Simulation summary

With r2SCAN+rVV10, we obtain for the band of the bend of SiH bonded to three Si (8 modes per cell) at the reacting site after the step SnCl4(g) → SnCl3* + Cl* (at two bonded surface atoms (bare Si and bare Si)) on otherwise H-covered Si(110) (1.3 nm² cell) (remark: the product may have lower forms) a harmonic wavenumber (intensity-weighted mean) of 627 cm-1 and a harmonic wavenumber with D in place of H of 469 cm-1.
With harmonic transition-state theory on r2SCAN+rVV10//rev-vdW-DF2, we obtain for *H2O2 → *OOH + *H on N(CH3)2*-precovered Mo(110), 4.5 N(CH3)2* nm⁻² (1.12 nm² cell) (remark: the same calculation in rev-vdW-DF2 missed its lab check on clean surfaces' barriers; the path may rise further; only an estimate, as no saddle converged; further bonds break past the saddle) a log10 of the forward rate constant in s⁻¹ (200 °C) of 11.1, a log10 of the forward rate constant in s⁻¹ (300 °C) of 11.3, a log10 of the forward rate constant in s⁻¹ (400 °C) of 11.4, a log10 of the backward rate constant in s⁻¹ (300 °C, per site at unit coverages) of 8.2 and a log10 of the reaction probability per collision from the gas (300 °C, if the layer doesn't block it) of -0.7.
Calculations on a Si atom (bonded to 1 H at 1.57 Å, 2 Si at 2.33 to 2.34 Å and 1 Ge at 2.36 Å; bonded to the added H; 8.8 Å into the Si0.5Ge0.5 from the other interface) at interstitial H (charge +1; 8.3 Å into the Si0.5Ge0.5 from the interface) in a stack of SiO2/strained-Si0.5Ge0.5(001) (in-plane lattice constant of Si) with HSE06 ΔSCF (remark: atoms' shifts narrowly missed their lab check; one small model of the interface; the alloy is an ordered stand-in; the frozen core made Si's shifts 12% too large in test molecules) yield a core-level Si 2p binding-energy shift (relative to the same atom without the defect) of 0.87 eV.
With r2SCAN+rVV10, we obtain for a shorted capacitor of tetragonal (P4mm) PbZr0.5Ti0.5O3 (001) between Ni-ended NiAl(001) electrodes (17 cation planes thick, ending in (Zr,Ti)O2, ordered alloy, CsCl-type NiAl strained to fit the film, abrupt single-domain model, at the interface that the polarization points away from) (remark: not checked against measurements) a distance from the film's outermost cations to the electrode's first plane of 2.19 Å, a buckling of the electrode's first plane of 0.00 Å, a Bader charge of the nearer half of the electrode of 2.40 e/nm², a mean Bader charge of the film's outermost O of -1.22 e and a greatest height of the film's O beyond its outermost cations of 0.31 Å.